Simulation summary

compound & space group & case & method & remark & result & experimental value \\
\hline
CdI2-type platinum diselenide & - & isolated sheet, 1-layer & PBE+D3(BJ) & - & electron affinity χ 4.29 eV & - \\
AlB2-type vanadium diboride & - & - & DFT-PBE & - & DOS near E$_F$ (about ±0.4 eV) 0.408 states/eV per atom & - \\
zinc-blende ZnSe & #216 & (110) face, film thickness 15.9 Å & DFT-PBE & - & surface energy γ 0.38 J/m² & surface energy = 0.6 J/m² ((110) face, fracture energy, fracture experiments) \\
alpha-tungsten monoboride & - & (110) face, film thickness 6.6 Å & vdW-DF & doubtful: it includes the strain energy of another functional's geometry & surface energy γ 1.96 J/m² & - \\